Calculated properties

We ran CCSD(T)//ωB97X-D3(BJ) on gaseous Ti(NH2)3 (name: triamidotitanium) (remark: not checked against measurements) and found that its first vertical ionization energy is 6.48 eV and its adiabatic ionization energy (AIE) is 6.39 eV.
When gold [Fm-3m, cubic] (under [110] uniaxial tensile stress) is calculated with DFT (r2SCAN), the strain energy at 7.5% tensile strain is 6.3 meV atom⁻¹.